First-principles data

compound & symmetry & system & theory & remark & vibrational energy ħω of O in the fixed host (lowest of three modes) [meV] & vibrational energy ħω of O in the fixed host (middle of three modes) [meV] & vibrational energy ħω of O in the fixed host (highest of three modes) [meV] \\
\hline
dimolybdenum carbide & Pbcn & interstitial O atom, another low site, O next to 6 Mo and 2 C, 2.04 Å from the nearest ideal Mo site & DFT-r2SCAN & - & 41 & 49 & 61 \\
niobium diboride & P6/mmm & oxygen trapped by the niobium vacancy, O next to 2 B & DFT-r2SCAN & the real crystal is probably full of vacancies, unlike this ideal one & 63 & 82 & 88 \\
niobium disilicide & P6$_2$22 & oxygen trapped by the niobium vacancy, O next to 3 Si & DFT-r2SCAN & - & 44 & 54 & 65 \\